monoclinic CsGa₃Se₅ [P2₁/c] was studied in an independent-particle absorption spectrum (r2SCAN+rVV10, shifted to HSE06's gap), where its E(α = 1 μm⁻¹) equals 3.28 eV, its independent-particle birefringence Δn in the long-wavelength limit equals 0.076, its spread in the absorption edge across light polarizations equals 0.17 eV, its index of refraction n(λ → ∞) at the independent-particle level equals 2.32, its independent-particle electronic dielectric constant equals 5.37 and its theoretical optical absorption edge minus bandgap equals 0.26 eV.

Within r2SCAN+rVV10 with independent particles and HSE06's gap, where absorption reaches 1 per μm, tetragonal silver indium selenide (gap: HSE06, wavelength: 1550, thickness: 500) is found to have an E(α = 1 μm⁻¹) of 1.03 eV.

Within r2SCAN+rVV10 with independent particles and HSE06's gap, where absorption reaches 1 per μm, trigonal GaAsHI [P3m1] is found to have an E(α = 1 μm⁻¹) of 1.11 eV.

Within r2SCAN with independent particles and HSE06's gap, where absorption reaches 1 per μm, monoclinic zinc diarsenide is found to have an E(α = 1 μm⁻¹) of 1.06 eV.

Within r2SCAN+rVV10 with independent particles and HSE06's gap, where absorption reaches 1 per μm, orthorhombic germanium telluride (remark: by direct transitions alone, 0.09 eV above the indirect gap) is found to have an E(α = 1 μm⁻¹) of 0.67 eV.

NaYVWO6 [P21] (gap: own, wavelength: 589, thickness: 30) was studied in r2SCAN+U with independent particles and r2SCAN+U's gap, where absorption reaches 1 per μm (remark: by direct transitions alone, 0.17 eV above the indirect gap), where its E(α = 1 μm⁻¹) equals 1.28 eV.

orthorhombic BaLu₂O₄ [Pnma] was studied in an independent-particle absorption spectrum (r2SCAN, shifted to HSE06's gap) (remark: 0.67 eV above the gap), where its E(α = 1 μm⁻¹) equals 5.36 eV.

Within r2SCAN with independent particles and HSE06's gap, where absorption reaches 1 per μm, NaScTi15O32 [Pmm2] (gap: HSE06, wavelength: 589, thickness: 500) (remark: by direct transitions alone, 0.04 eV above the indirect gap) is found to have an E(α = 1 μm⁻¹) of 4.63 eV.

orthorhombic Pb₄Lu₂O₇ [Iba2] was studied in r2SCAN with independent particles and HSE06's gap, where absorption reaches 1 per μm (remark: by direct transitions alone, 0.17 eV above the indirect gap), where its E(α = 1 μm⁻¹) equals 3.51 eV.

Within r2SCAN with independent particles and HSE06's gap, where absorption reaches 1 per μm, tetragonal AgThNTe [P4/nmm] (gap: HSE06, wavelength: 795, thickness: 500) is found to have an E(α = 1 μm⁻¹) of 2.09 eV.

orthorhombic NbMoO₄ [P2₁2₁2₁] (gap: own, wavelength: 589, thickness: 30) was studied in r2SCAN+U with independent particles and r2SCAN+U's gap, where absorption reaches 1 per μm, where its E(α = 1 μm⁻¹) equals 1.25 eV.

CaMoO3 [Pnma] was studied in r2SCAN+U with independent particles and r2SCAN+U's gap, where absorption reaches 1 per μm (remark: by direct transitions alone, 0.22 eV above the indirect gap), where its E(α = 1 μm⁻¹) equals 1.48 eV.

trigonal MgH₂Te₂ [P3̄m1] was studied in r2SCAN+rVV10 with independent particles and HSE06's gap, where absorption reaches 1 per μm (remark: by direct transitions alone, 0.20 eV above the indirect gap), where its E(α = 1 μm⁻¹) equals 3.11 eV.

hexagonal HgIn₂Se₂ [P6̄m2] was studied in r2SCAN with independent particles and HSE06's gap, where absorption reaches 1 per μm, where its E(α = 1 μm⁻¹) equals 1.37 eV.

Within r2SCAN with independent particles and r2SCAN's gap, where absorption reaches 1 per μm, tetragonal KTaSi₂O₇ [P4bm] (gap: own, wavelength: 589, thickness: 500) is found to have an E(α = 1 μm⁻¹) of 4.82 eV.

Fe2CrVO6 [R3] was studied in r2SCAN+U with independent particles and r2SCAN+U's gap, where absorption reaches 1 per μm (remark: by direct transitions alone, 0.08 eV above the indirect gap), where its E(α = 1 μm⁻¹) equals 1.11 eV.